First-principles data

## Zn16PbSn7Si8P32 [I-4]
r2SCANh results
formation energy from the elements: -0.33 eV per atom

## Ca23ZrW7PoO48 [P-1]
r2SCANh results
formation energy from the elements: -2.99 eV per atom

## Mg12GeAs3N4 [Im-3m]
r2SCAN results
formation energy from the elements: -0.79 eV per atom

## half-Heusler TaCoSn
PBEsol results
formation energy from the elements: -0.34 eV per atom

## AlTi3O8 [C2/m]
r2SCAN+U results
formation energy from the elements: -3.08 eV per atom

## Ac5Ni2Pd2In [Cmcm]
r2SCAN results
formation energy from the elements: -0.47 eV per atom

## K2Os2O9 [P-1]
r2SCAN+U results
formation energy from the elements: -1.19 eV per atom

## Sc2Mg2Ag [I4/mmm]
r2SCAN+rVV10 results
formation energy from the elements: -0.11 eV per atom

## K2ZnGeO4 [Pca2_1]
r2SCAN results
formation energy from the elements: -1.88 eV per atom

## PtPbBi [P-62m]
r2SCAN results
formation energy from the elements: -0.15 eV per atom

## Tl3SbS3 [R3m]
r2SCAN+rVV10 results
formation energy from the elements: -0.37 eV per atom

## monoclinic BaBiO3 [C2/m]
r2SCAN+rVV10 results
formation energy from the elements: -2.07 eV per atom